Computed values

Q: What does DFT-HSE06 give for Hg4Te3S in P-43m (remark: doubtful: it includes the strain energy of another functional's geometry)?
A: The formation energy referenced to the F-43m phases of HgTe and HgS is 24.14 meV/atom.